Computed values

Sc₂ZrAl₃ (#74) by r2SCAN meta-GGA (remark: metallic, and in good metals electrons carry most of the heat) → B/G 1.66, P-wave velocity VP 6.57 km/s, shear-wave speed cs 3.80 km/s, average acoustic velocity 4.21 km/s, T_Debye 468 K, theoretical minimum κL 1.1 W m-1 K-1
Ag₂BeGeO₄ (#82) by r2SCAN meta-GGA → B/G 4.00, P-wave velocity VP 5.21 km/s, shear-wave speed cs 2.26 km/s, average acoustic velocity 2.55 km/s, T_Debye 334 K, theoretical minimum κL 1.0 W m-1 K-1
HfPdAg (#129) by r2SCAN meta-GGA (remark: metallic, and in good metals electrons carry most of the heat) → B/G 2.54, P-wave velocity VP 4.29 km/s, shear-wave speed cs 2.18 km/s, average acoustic velocity 2.44 km/s, T_Debye 279 K, theoretical minimum κL 0.71 W m-1 K-1
Sc10Ge3As3 (P-62m) by r2SCAN meta-GGA (remark: metallic, and in good metals electrons carry most of the heat) → B/G 1.37, P-wave velocity VP 6.25 km/s, shear-wave speed cs 3.80 km/s, average acoustic velocity 4.20 km/s, T_Debye 462 K, theoretical minimum κL 1.1 W m-1 K-1
Cu2Cr3TaS8 (R-3m) by r2SCAN meta-GGA → B/G 2.18, P-wave velocity VP 5.66 km/s, shear-wave speed cs 3.02 km/s, average acoustic velocity 3.37 km/s, T_Debye 386 K, theoretical minimum κL 0.96 W m-1 K-1
YFeCoB2 (I-4m2) by r2SCAN meta-GGA (remark: metallic, and in good metals electrons carry most of the heat) → B/G 1.46, P-wave velocity VP 6.75 km/s, shear-wave speed cs 4.04 km/s, average acoustic velocity 4.47 km/s, T_Debye 581 K, theoretical minimum κL 1.6 W m-1 K-1
Ti₃AlN (#63) by r2SCAN meta-GGA (remark: metallic, and in good metals electrons carry most of the heat) → B/G 1.42, P-wave velocity VP 8.27 km/s, shear-wave speed cs 4.98 km/s, average acoustic velocity 5.51 km/s, T_Debye 684 K, theoretical minimum κL 1.8 W m-1 K-1
Zr6GaC4 (Cmcm) by r2SCAN meta-GGA (remark: metallic, and in good metals electrons carry most of the heat) → B/G 1.44, P-wave velocity VP 7.16 km/s, shear-wave speed cs 4.30 km/s, average acoustic velocity 4.76 km/s, T_Debye 571 K, theoretical minimum κL 1.4 W m-1 K-1